Computed values

Compound & Symmetry & Theory & Result \\
\hline
triclinic CoBO3 & P-1 & r2SCAN+U & average QTAIM atomic volume of Co 9.1 Å3; average QTAIM atomic volume of B 1.6 Å3; average QTAIM atomic volume of O 15.5 Å3 \\
La2MgO4 & Cmce & r2SCAN & average QTAIM atomic volume of La 18.3 Å3; average QTAIM atomic volume of Mg 4.3 Å3; average QTAIM atomic volume of O 13.8 Å3 \\
monoclinic Na3PaI6Br2 & C2/m & r2SCAN+rVV10 & average QTAIM atomic volume of Na 10.3 Å3; average QTAIM atomic volume of Pa 20.9 Å3; average QTAIM atomic volume of I 51.8 Å3; average QTAIM atomic volume of Br 46.8 Å3 \\
rhombohedral Mg2Pd3Bi2 intermetallic & R3m & r2SCAN & average QTAIM atomic volume of Mg 6.5 Å3; average QTAIM atomic volume of Pd 23.6 Å3; average QTAIM atomic volume of Bi 28.5 Å3 \\
Zn8GaAl6 & P-3 & r2SCAN & average QTAIM atomic volume of Zn 17.1 Å3; average QTAIM atomic volume of Ga 21.4 Å3; average QTAIM atomic volume of Al 13.9 Å3 \\
MnTi(SO4)3 & R3c & r2SCAN+U & average QTAIM atomic volume of Mn 10.2 Å3; average QTAIM atomic volume of Ti 6.9 Å3; average QTAIM atomic volume of S 3.4 Å3; average QTAIM atomic volume of O 15.9 Å3 \\
trigonal ScPd2InGa2 intermetallic & P-3m1 & r2SCAN & average QTAIM atomic volume of Sc 10.9 Å3; average QTAIM atomic volume of Pd 20.8 Å3; average QTAIM atomic volume of In 18.9 Å3; average QTAIM atomic volume of Ga 16.0 Å3 \\
Y3ScZn2 & P4/mmm & r2SCAN & average QTAIM atomic volume of Y 20.6 Å3; average QTAIM atomic volume of Sc 28.4 Å3; average QTAIM atomic volume of Zn 28.7 Å3 \\